When interstitial C in α-quartz GeO2 (P3121) is calculated with r²SCAN, the QTAIM charge of the C atom with the defect in the +4 charge state is 2.35 e, the QTAIM charge of the C atom with the defect in the +2 charge state is 1.22 e and the QTAIM charge of the C atom with the defect in the 0 charge state is 0.46 e.